Simulation summary

BeInAlSe4 [I-4], neutral Be vacancy, 56-atom cell, from the pure elements by HSE06 (remark: doubtful: it includes the strain energy of another functional's geometry) => formation energy 3.3 eV
ScTlGeCl₆ [P312], (112̄0)-oriented surface, 10.0 Å thick layer by GGA-PBEsol => ionization potential 6.6 eV
orthorhombic BaSi2 [Pnma], Cl substituting for Si (site 1 of 3), 6.25% Cl by r²SCAN => net spin magnetization integrated over the cell 1 Bohr magnetons, largest single-site spin moment (m_max) 0.127 Bohr magnetons
tetragonal BaTiO₃ [P4mm], lutetium at the barium position, on 1 of 8 sublattice sites by GGA-PBEsol => ΔE_sub 0.2 eV
BaAg2VSeS3 [P1] by SevenNet-l3i5 (machine-learned potential) => Voigt–Reuss–Hill shear modulus 10.98 GPa, E_Hill 28.79 GPa, maximum phonon frequency at Γ (simulation cell) 403.4 cm-1, isotropic Poisson ratio (VRH) 0.311, longitudinal sound speed in the polycrystalline material 2.917 km/s, transverse acoustic velocity v_T in polycrystalline form 1.527 km/s
NaBaBO₃ [C2/m], neutral barium-site vacancy, 48-atom supercell, elemental reference states by PET-OMat-S (machine-learned potential) => formation energy 7.4 eV
AgCu₆In [P6̄m2], neutral hydrogen at an interstitial site, 24-atom supercell, elemental reference states by BEEF-vdW (remark: doubtful: it includes the strain energy of another functional's geometry) => formation energy 0.7 eV
scheelite-type LuVO4 [I41/a], Ta substituting for Lu, 1 in 4 by r²SCAN => ΔE_sub 3.2 eV
Ag3O [P-31m], neutral Ag vacancy, 24-atom cell by HSE06 => density of electronic states g(E) within roughly 0.4 eV on either side of the Fermi level 0.341 states/eV per atom
GaAl₄Sb₅ [I4̄m2], (100)-oriented surface, 6.5 Å thick layer by GGA-PBEsol => electron affinity (EA) 4.7 eV
NbSeBr3 [P2/c], neutral Nb interstitial, 40-atom cell by rVV10 => net spin magnetization integrated over the cell 1 Bohr magnetons, largest single-site spin moment (m_max) 0.691 Bohr magnetons
Sc₂TiPt₉ [P4/mmm], neutral scandium-site vacancy, 24-atom supercell, elemental reference states by HSE06 (remark: doubtful: it includes the strain energy of another functional's geometry) => formation energy 6.1 eV
ThBrCl [P2₁/m], sulfur at the bromine position, on 1 of 8 sublattice sites by r2SCAN+D4+SOC => density of electronic states g(E) within roughly 0.4 eV on either side of the Fermi level 0.427 states/eV per atom
InAlAsSb [R3m] by r²SCAN => a-axis lattice constant 4.334 angstrom, cell length c 42.71 angstrom
Mg₃La₄Co₂ [P2/m], (110)-oriented surface, 13.2 Å thick layer by r²SCAN => density of electronic states g(E) within roughly 0.2 eV on either side of the Fermi level 0.803 states/eV per atom
Cu₈In [I4/mmm], (100)-oriented surface, 15.5 Å thick layer by HSE06 (remark: doubtful) => density of electronic states g(E) within roughly 0.2 eV on either side of the Fermi level 0.268 states/eV per atom